Computed values

Crystal  Symmetry  Theory  Theoretical band-gap energy [eV]
Ag₂HgGeTe₂S₂  Pmn2₁  HSE06 hybrid DFT  1.16